Computed values

orthorhombic Cu₁₃Au₃ (Amm2, no. 38), Ag_Au (next to 2 Au and 10 Cu), 1 in 6 | r²SCAN | density of states within about 0.4 eV of the Fermi energy 0.281 states/eV per atom